First-principles data

YGeTaO6 in P-31m was studied in LDA (remark: doubtful: it includes the strain energy of another functional's geometry), where its ΔE vs. P-31c order equals 10.57 meV per atom.